{"formula": "α-cristobalite SiO2(101) with 4.9 single silanols per nm²", "case": "band of the antisymmetric Si-N stretch of N bonded to two C and Si (mixed with the symmetric N-C stretch of CH3 bonded to N; one mode per cell) at the reacting site after the step O-SiMe3* + SiH(NMe2)3 → O-SiH(NMe2)2* + SiMe3(NMe2) (earlier: SiMe3(NMe2) binds at O-H and loses NMe2 as HNMe2), 1.6 nm² cell", "xc": "PBEsol", "remark": "such values missed their lab check in r2SCAN+rVV10; the product may have lower forms; less sure, as it couples to atoms that were held", "harmonic wavenumber [cm-1]": 689}